DFT-PBE gives a neutral vacant N site (VN) (site 5 of 6) in orthorhombic YSc₃In₂N₆ [Pmm2, #25] (vs. pure elements, 24 atoms/cell) a ΔEf of 2.14 eV.